Simulation summary

compound; case; theory; remark; result
a-Si3N4 surface bearing 4.3 NH2 groups and 4.3 NH groups per nm²; "MoO2Cl2 adsorbed on a full inhibitor layer of HCOOH (bound by HCOOH + NH2* → CHO2* + NH3; 4.3 per nm²), 1.16 nm² periodic slab, gas held at 10 Pa"; transition-state theory on optB88-vdW//r2SCAN+rVV10; "not checked against measurements; one patch of a glass that a learned potential made; the slab has a lower form; with estimated vibrations"; log10 θeq of the intact molecule at 400 °C, neglecting reactions -7.1
amorphous TiO2 with 4.1 OH per 100 Å² of surface; "MoCl5 adsorbed on a full inhibitor layer of (dimethylamino)trimethylsilane (bound by SiMe3(NMe2) + H* → SiC3H9* + C2H7N; 3.4 per nm²), 1.46 nm² periodic slab, gas held at 10 Pa"; transition-state theory on optB88-vdW//r2SCAN+rVV10; "not checked against measurements; one patch of a glass that a learned potential made; with estimated vibrations"; log10 θeq of the intact molecule at 400 °C, neglecting reactions -8.2
native oxide of tungsten, modeled as amorphous WO3 with 4.1 OH per nm²; "MoO2Cl2 adsorbed on a full inhibitor layer of (dimethylamino)trimethylsilane (bound by SiMe3(NMe2) + H* → SiC3H9* + C2H7N; 2.7 per nm²), less one molecule per cell,, 1.46 nm² periodic slab, gas held at 10 Pa"; transition-state theory on ωB97M-V//r2SCAN+rVV10; "not checked against measurements; one patch of a glass that a learned potential made; with estimated vibrations"; log10 θeq of the intact molecule at 400 °C, neglecting reactions -7.9
bare W(110); "tetrakis(dimethylamido)hafnium adsorbed on a full inhibitor layer of 1,3-dimethylimidazol-2-ylidene (bound by IMe → C5H7N2* + ½ H2; 3.4 per nm²), less one molecule per cell,, 1.48 nm² cell, gas at 10 Pa"; transition-state theory on optB88-vdW//r2SCAN+rVV10; "not checked against measurements; with estimated vibrations"; log10 θeq of the intact molecule at 250 °C, neglecting reactions -4.8
bare TiN(100); thiophene adsorbed, 1.16 nm² cell, gas at 10 Pa; transition-state theory on optB88-vdW//r2SCAN+rVV10; not checked against measurements; log10 θeq of the intact molecule at 250 °C, neglecting reactions -4.0
Ru(0001) (clean surface); "(1-ethyl-1,4-cyclohexadiene)(ethylbenzene)ruthenium adsorbed on a full inhibitor layer of butanal (bound by butanal → C4H7O* + ½ H2; 3.8 per nm²), 1.57 nm² periodic slab, gas held at 10 Pa"; transition-state theory on r2SCAN+rVV10; "not checked against measurements; with estimated vibrations"; log10 θeq of the intact molecule at 250 °C, neglecting reactions -7.3
amorphous SiO2 with 4.1 OH per 100 Å² of surface; "MoF6 adsorbed on a full inhibitor layer of ethanol (bound by EtOH + OH* → C2H5O* + H2O; 3.4 per nm²), less one molecule per cell,, 1.45 nm² periodic slab, gas held at 10 Pa"; transition-state theory on r2SCAN+rVV10; "not checked against measurements; one patch of a glass that a learned potential made; the slab has a lower form; with estimated vibrations"; log10 θeq of the intact molecule at 400 °C, neglecting reactions -9.6
hydroxylated monoclinic HfO2(-111) slab with a terminal OH density of 2.3 nm⁻² and a bridging OH density of 2.3 nm⁻²; aniline adsorbed, 1.31 nm² periodic slab, gas held at 10 Pa; transition-state theory on r2SCAN+rVV10; not checked against measurements; log10 θeq of the intact molecule at 250 °C, neglecting reactions 0.0
Cu(111) (clean surface); benzaldehyde adsorbed, 0.88 nm² periodic slab, gas held at 10 Pa; transition-state theory on r2SCAN+rVV10; -; log10 θeq of the intact molecule at 250 °C, neglecting reactions -3.2
(3 NH2 + 1 NH3) per 4 top Al atoms on AlN(0001); bis(acetylacetonato)dioxomolybdenum adsorbed, 1.00 nm² periodic slab, gas held at 10 Pa; transition-state theory on ωB97M-V//r2SCAN+rVV10; "not checked against measurements; crowded by its periodic images; the polar slab has an unscreened field"; log10 θeq of the intact molecule at 250 °C, neglecting reactions -5.2
amorphous Al2O3 with 7.2 OH per nm²; "dicarbonyl(methylcyclopentadienyl)(nitrosyl)molybdenum adsorbed on a full inhibitor layer of bis(dimethylamino)dimethylsilane (bound by SiMe2(NMe2)2 + H* → SiC4H12N* + C2H7N; 1.8 per nm²), less one molecule per cell,, 1.11 nm² cell, gas at 10 Pa"; transition-state theory on optB88-vdW//r2SCAN+rVV10; "not checked against measurements; one patch of a glass that a learned potential made; the slab has a lower form; with estimated vibrations"; log10 θeq of the intact molecule at 250 °C, neglecting reactions -3.9
amorphous MoO3 with an OH density of 4.1 nm⁻², as a model of native Mo oxide; "tricarbonyl(trimethylenemethane)ruthenium adsorbed on a full inhibitor layer of acetic acid (bound by AcOH + OH* → C2H3O2* + H2O; 4.1 per nm²), less one molecule per cell,, 1.46 nm² periodic slab, gas held at 10 Pa"; transition-state theory on rev-vdW-DF2//r2SCAN+rVV10; "not checked against measurements; a structure isn't fully relaxed; one patch of a glass that a learned potential made; the reference layer relaxed to a lower form; with estimated vibrations"; log10 θeq of the intact molecule at 250 °C, neglecting reactions -9.9